Computed values

Cr on Al's site in Al7BN8 (Cm) (an ordered alloy, on the 4b site with 4 N neighbours at a mean 1.90 Å) was studied in r2SCAN with HSE06 band edges (remark: this method missed its lab check on levels), where its E_ZPL (hole capture, initial charge 0) equals 2.80 eV, its d_FC (hole capture, initial charge state 0) equals 1.08 eV, its mean energy of the phonons coupled to hole capture by a centre of charge 0 equals 67 meV, its lower bound on the HR factor for hole capture at charge 0 equals 16.2, its classical barrier ΔE_b for non-radiative hole capture in the 0 charge state equals 0.68 eV and its emission FWHM at 300 K for hole capture in charge state 0 equals 0.68 eV.
Within r2SCAN with HSE06 band edges, a Ru interstitial defect (Ru_i) in InAl3As4 (P-43m, No. 215) (ordered phase of the alloy) (remark: a lower state may be missing) is found to have a ZPL energy for electron capture by the +1 charge state of 1.26 eV, a structural relaxation energy after a defect of charge +1 captures an electron of 0.20 eV, an average vibrational quantum for electron capture by a centre of charge +1 of 28 meV, a lower bound on the Huang–Rhys factor S for electron capture in charge state +1 of 7.4, a classical electron capture barrier ΔE_b (initial charge +1) of 1.36 eV and a FWHM at 300 K of the luminescence from electron capture by a centre of charge +1 of 0.25 eV.
C incorporated on the Zr sublattice (C_Zr) in ZrSiO4 (I4_1/amd, No. 141) was studied in DD-RSH-CAM, where its E_ZPL (hole capture, initial charge -1) equals 5.05 eV, its d_FC (hole capture, initial charge state -1) equals 2.74 eV, its mean energy of the phonons coupled to hole capture by a centre of charge -1 equals 104 meV, its lower bound on the HR factor for hole capture at charge -1 equals 26.2, its classical barrier ΔE_b for non-radiative hole capture in the -1 charge state equals 0.48 eV and its emission maximum assuming radiative hole capture by a center of charge -1 equals 2.30 eV.